DFT results

Rb2LiVO4 [Cmc21] by HSE → calculated minimum direct band gap 5.68 eV
Ti$_{3}$SnN [Pm$\bar{3}$m, #221] by r²SCAN → enthalpy of formation -0.98 eV/atom
V$_{11}$Ge$_{8}$ [Pnma, #62], (1 0 0) face by RPBE → ΔE_N (RPBE) -1.59 eV
K$_{2}$MgCl$_{4}$ [I4/mmm, #139] by r²SCAN → magnetic moment 0.00 μB per atom
Ca$_{2}$BN [C2/m, #12], neutral Vac$_\text{N}$ defect by r²SCAN → ΔM$_{tot}$ per vacancy 0.00 Bohr magnetons
epsilon-NiIn, (20$\bar{2}$1) face, spin polarisation off by r²SCAN → work function Φ 4.35 eV
Rh$_{4}$Be$_{3}$Si [I4/mmm, #139] by r²SCAN → shear modulus 131 GPa, Young's modulus of elasticity 332 GPa
chalcopyrite AgAlTe$_{2}$ by a search for surface states (r2SCAN) (remark: may differ on a face or cut of like energy) → calculated in-gap extent of unoccupied surface states below the bulk CBM 0.00 eV, calculated extension of filled surface states into the gap from the valence band edge 0.00 eV, calculated total in-gap energy width of surface states 0.00 eV
ScTeSe [Cmcm, #63] by r2SCAN+rVV10 → enthalpy of formation -1.43 eV/atom
TaMoN$_{2}$ [Pmmn, #59] by r²SCAN → shear modulus 173 GPa, Young's modulus of elasticity 446 GPa
Sc$_{8}$Te [I4/mmm, #139] by r²SCAN → highest magnetic moment on any atom 0.30 Bohr magnetons, volume magnetization μ$_{0M}$ 0.01 T, abs(P(E$_{F}$)) 11 %
Cs3PrO3 [C2/m], (021) surface by r²SCAN → surface formation energy 0.22 J/m²
Ca$_{2}$Pt$_{4}$As$_{2}$P [I$\bar{4}$m2, #119] by r²SCAN → enthalpy of formation -0.96 eV/atom
Zr$_{3}$NbC$_{4}$ [R$\bar{3}$m, #166] by r²SCAN → Wulff shape elongation 1, flatness of the crystal's equilibrium form 1, weighted surface energy of the Wulff shape 1.583 J/m², formation energy of a 5-nanometer particle -0.737 eV/atom, sphericity (Wulff construction) 0.81
Cu$_{2}$MgSnSe$_{4}$ [I$\bar{4}$, #82], neutral Vac$_\text{Se}$ defect, selenium-rich environment by r²SCAN → formation energy 2.08 eV
Hf3O [R-3c] by r2SCAN+rVV10 → enthalpy of formation -1.50 eV/atom
Fe3NiN [Pm-3m], double counting: fixed, kelvin: 600 by r2SCAN+DMFT at 600 K with a fixed double counting → magnetic-ion PDOS normalized to the total DOS at the poorer DMFT gap edge (0 when the gap is absent or determined by a wide band) 0.00 %
Zr$_{32}$C$_{31}$ [Pm$\bar{3}$m, #221], (1 0 0) face by the study of adsorption in HSE06+D4 (starting from r2SCAN's structures) → energy change on hydrogen adsorption using the HSE06 hybrid functional with Grimme's D4 dispersion -1.42 eV, energy change on chlorine adsorption using the HSE06 hybrid functional with Grimme's D4 dispersion -3.13 eV, difference in adsorption energies ΔE$_{ads}$(H) − ΔE$_{ads}$(Cl) from D4-corrected HSE06 1.71 eV
BaCoO$_{2}$ [P3$_{1}$21, #152] by r²SCAN → density ρ 5.73 g/cm3, energy above the lowest-energy combination of other phases 13 meV per atom, cohesion energy 5.12 eV/atom
Cs$_{3}$Bi$_{2}$I$_{6}$Cl$_{3}$ [P$\bar{3}$m1, #164] by r2SCAN+rVV10 → density ρ 4.78 g/cm3, energy above the lowest-energy combination of other phases 14 meV per atom, cohesion energy 2.74 eV/atom
GeSb$_{2}$Te$_{4}$ [R3m, #160], scheme: MBD-FI, parts: layers by HSE06+MBD-FI (on r2SCAN+rVV10's structures) → interlayer binding energy (HSE06+MBD-FI) 17.2 meV/Å²
SnSb$_{4}$Se$_{8}$ [F$\bar{4}$3m, #216], (1 0 0) face by r2SCAN+rVV10 → surface formation energy 0.21 J/m²
Sm2TmSi2 [P4/mbm], interstitial N by r²SCAN (remark: 4f moments left out) → change in the cell's net magnetic moment due to a single nitrogen interstitial -1.92 Bohr magnetons
ordered In$_{2}$Sn$_{0.125}$Ge$_{0.875}$Te$_{4}$ [I$\bar{4}$, #82], (1 0 1) face by r²SCAN → surface formation energy 0.19 J/m²